DFT results

Q: What does r²SCAN give for interstitial H near the interface of Si3N4 on the polar faces of Al0.25Ga0.75N (5.0 Å into the amorphous Si3N4 from interface 1, the metal face, (0001), of Al0.25Ga0.75N against Si3N4, bonded to 1 N at charge +1, bonded to 1 Si at charge -1) (remark: one site in one model; a metastable level in HSE06; the same calculation in HSE06 missed its lab check)?
A: The (0/-1) charge transition level above the VBM of Al$_{0.25}$Ga$_{0.75}$N is 1.10 eV.